Computed values

| crystal | symmetry | method | magnitude of the Pd quadrupole coupling constant [MHz] | highest NQR transition frequency for Pd [MHz] | principal component of the electric field gradient at the silicon site [×10²¹ V/m²] | Si quadrupolar asymmetry parameter ηQ |
|---|---|---|---|---|---|---|
| La2Pd6Si | R-3m | r²SCAN | 159 | 42.7 | -2.22 | 0.00 |